DFT results

crystal & space group & case & method & surface energy [J/m2] \\
\hline
Ca$_2$W$_2$N$_5$(001) & C2/m & 5.7 Å film & PBEsol & 0.88 \\
LaGaSe$_2$(110) & Cmcm & 8.2 Å film & r2SCAN & 0.54 \\